DFT results

formula & space group & method & E_form [eV/atom] \\
\hline
SmGdCrNiSi4 & #59 & r²SCAN & -0.73 \\